Calculated properties

PH2(ads) on Mo(110) by rev-vdW-DF2 → closest P(ads)–Mo(surf) contact 2.45 Å, closest H(ads)–Mo(surf) contact 1.93 Å, P-H bond length of the adsorbed species 1.58 Å